First-principles data

* Mg3YZn3 in P63/m, (0001) surface, 11.4 Å film: N12-SX calculated energy gap 0.0 eV
* LiYW2O8 (lithium yttrium tungstate) in P2/c, neutral O-site vacancy (VO) (site 4 of 4), 48-atom cell, μ_i = μ_i(pure element): DFT-HSE06 (remark: doubtful: it includes the strain energy of another functional's geometry) energy of formation 5.0 eV
* delafossite copper indium oxide in R-3m, Si at the O position (SiO), 1-in-26 replacement: DFT (LDA) net spin magnetization integrated over the cell 2 μB, maximum site-projected spin moment 0.695 μB
* VNbO5 in P21/m: DFT-PBEsol cell volume per atom 13 Å^3/atom
* Ti4FeZn in P4/mmm, (101) surface, 11.3 Å film: DFT-r2SCAN calculated energy gap 0.0 eV
* Ti4C2SSe in P-6m2: PET-OMat-S (machine-learned potential) lowest zone-centre optic mode frequency (negative when imaginary) 136.2 cm-1
* AgCu2Au2Ni4 in Cm: HISS (remark: doubtful: it includes the strain energy of another functional's geometry) alloy formation enthalpy from the C2/m parent compounds Ni4Au2Ag3 and Ni4Au2Cu3 16.73 meV per atom
* CaMg3Zn8 in Cm: r2SCAN+SOC electronic density of states near the Fermi level (within about 0.4 eV) 0.284 states/eV per atom
* Ag2Au5Pd2 in C2/m: DFT-r2SCAN E_form -0.1 eV per atom
* Pt6Al6Nb3Ti in Pmm2: DFT-PBEsol bulk modulus K 183 GPa
* P4Se3S3 in P21: PET-OMat-S+D3(BJ) (machine-learned potential) (remark: doubtful: it relaxed to a cell whose proportions differ from the given one's by over 8%) E_form -0.1 eV per atom
* Ni2Si (dinickel silicide) in P-62m, (10-10)-oriented surface, thickness t = 22.1 Å: DFT-r2SCAN workfunction 5.0 eV; vs experimental value: Ni2Si (Pnma): work function = 4.9 eV
* AlNiRhMn in F-43m, (110)-oriented surface, thickness t = 4.1 Å: TM magnetic moment per atom 1.1 μB/atom
* Zr2SSe3 in Pmn21: rVV10 (remark: without LO-TO splitting) highest phonon wavenumber at q = 0 (without LO–TO splitting) 294 cm-1
* inverse Heusler CoMn2Ge in F-43m, (110)-oriented surface, thickness t = 4.0 Å: vdW-DF-cx (remark: doubtful: the run may have ended in a false, metastable or unconverged electronic or spin state) spin polarization P close to the Fermi level -37.60 %
* Ga7AlP2Sb6 in R3m: DFT-PBEsol bulk modulus K 57 GPa
* GaAl4PAs4 in Cm, (010) surface, 4.0 Å film: DFT-HSE06 calculated energy gap 2.7 eV
* Mo2NbTaC2 in P3m1, Sc at the Ta position (ScTa), 1-in-4 replacement: DFT-PBEsol electronic density of states near the Fermi level (within about 0.4 eV) 0.393 states/eV per atom
* GaIn5NAs5 in P1: DFT-r2SCAN calculated ε(lowest unoccupied) − ε(highest occupied) 0.000 eV
* LuLiS2 in I41/amd: optB88-vdW isotropic shear modulus μ (Hill approximation) 44.53 GPa, VRH Young's modulus 107.3 GPa, elastic constant C11 167.4 GPa, elastic constant C12 32.41 GPa, elastic constant C13 24.22 GPa, elastic constant C33 81.63 GPa
* CuPd3Fe in Cmcm, (001)-oriented surface, thickness t = 7.7 Å: DFT-r2SCAN magnetic moment per atom 0.9 μB/atom
* Fe5Ni in C2/m, (010) surface, 3.6 Å film: PBEsol+SOC (remark: not the ground state) workfunction 4.1 eV
* Au2Ba3Ge4, (001)-oriented film, ca. 9 Å thick, in the ordered crystal's own setting, outermost Ba sites occupied by Sr: DFT-PBEsol average distance from each atom to its closest neighbor 2.779 Å, height difference Δz between the highest and lowest atoms 6.616 Å, distance from a substituted site to the nearest host atom in the film 3.278 Å
* LiTl2GaF6 in P-3m1, (11-20) surface, 8.8 Å film: DFT (LDA) CBM depth below vacuum 2.8 eV
* Zr6CO2 in P-31m, (10-10)-oriented surface, thickness t = 4.9 Å: DFT-PBEsol surface energy per unit area 1.7 J/m^2
* La2Se3 (lanthanum sesquiselenide) in P21/m, (110)-oriented surface, thickness t = 11.3 Å: DFT-r2SCAN VBM depth below vacuum 5.7 eV
* Zn2AgMg in I-4m2, (100)-oriented surface, thickness t = 4.1 Å: DFT-r2SCAN surface energy per unit area 0.9 J/m^2
* LaPtAs in P-6m2, (11-20) surface, 4.3 Å film: N12 surface energy per unit area 1.1 J/m^2
* GaIn7Se8 in R3m, 2D form, 1 monolayer: r2SCAN+D3(BJ) (remark: doubtful) VBM depth below vacuum 6.2 eV
* Al3NiPtCo in P4/mmm, Li at the Ni position (LiNi), 1-in-8 replacement: PBEsol+DMFT largest long-lived d-shell local moment in the paramagnetic state 0.215 μB, highest instantaneous on-site magnetic moment of the d electrons 1.327 μB
* ZnMg2CaN in P4/mmm: PET-MAD-S 1.6 (machine-learned potential) E_form -0.5 eV per atom
* CaSr4Ba7 in P-3m1, (10-10)-oriented surface, thickness t = 17.5 Å: r2SCAN+D3(BJ)-ATM (remark: doubtful: it includes the strain energy of another functional's geometry) surface energy per unit area 0.4 J/m^2